vdW-DF-cx run on cubic Sn2Ca6O in Fm-3m, #225 finished: calculated VBM–CBM gap = 0.24 eV
MACE-MPA-0 (machine-learned potential) run on tetragonal Ti2SnPb3O9 in P4mm, #99 (remark: without LO-TO splitting) finished: highest optical phonon frequency at Γ = 878 cm^-1
DFT (PBEsol) run on orthorhombic SnCaLi2Te2Se2 in Fmm2, #42 (remark: doubtful) finished: total (electronic + ionic) dielectric constant = 18.3
DFT (PBEsol) run on rhombohedral InHf2C in R-3m, #166 finished: volume per atom = 17.2 Å³ per atom
PET-OMat-S (machine-learned potential) run on tetragonal InRh2Nb2 in I4/mmm, #139 finished: volume per atom = 17.2 Å³ per atom
r2SCAN+D3(BJ) run on rhombohedral ordered EuGa0.5Al0.5 in R3m, #160 (remark: doubtful: it relaxed to a cell whose proportions differ from the given one's by over 8%) finished: C12 = 17.14 GPa, C13 = 17.11 GPa, C33 = 24.28 GPa, C44 = 17.84 GPa, largest local magnetic moment (spin contribution) = 7.157 μ_B, VRH Poisson's ratio = 0.204
SevenNet-0 (machine-learned potential) run on tetragonal NbV2ZrN4 in P4/mmm, #123 (remark: not the ground state) finished: formation energy per atom = -1.08 eV/atom
optB88-vdW run on La2Ti4PdRh3 in Amm2 (remark: doubtful: it includes the strain energy of another functional's geometry) finished: mixing enthalpy with respect to I4/mmm LaTi2Rh2 and I4/mmm LaTi2Pd2 = -10.39 meV atom⁻¹
HSE06 hybrid DFT run on tetragonal Mn2YGe2 in I4/mmm, #139 (remark: doubtful) finished: volume per atom = 19.0 Å³ per atom
DFT (PBEsol) run on PtBiTe in Pmn21, on the lattice of PtSbTe finished: electronic density of states near the Fermi level (within about 0.2 eV) = 0.505 states/eV per atom
DFT (PBEsol) run on monoclinic ordered Ge0.125Si0.875 in Cm, #8, in the unit cell of SnSi7 (remark: without LO-TO splitting) finished: highest optical phonon frequency at Γ = 471 cm^-1
DFT (PBEsol) run on hexagonal AuKI2 in P63/mmc, #194 finished: calculated VBM–CBM gap = 3.05 eV
mBEEF run on cubic Ni4CdSc in F-43m, #216 finished: electronic density of states near the Fermi level (within about 0.2 eV) = 0.593 states/eV per atom
HISS+SOC run on monoclinic Pb5SrTe6 in C2/m, #12, in the unit cell of SrSn5Te6 finished: calculated VBM–CBM gap = 0.61 eV
HISS run on tetragonal FeLiBr4 in I-4, #82 finished: Debye temperature ΘD from the average sound velocity = 92.43 K
DFT (PBEsol) run on rhombohedral ordered CSi0.25Ge0.75 in R3m, #160 finished: volume per atom = 12.3 Å³ per atom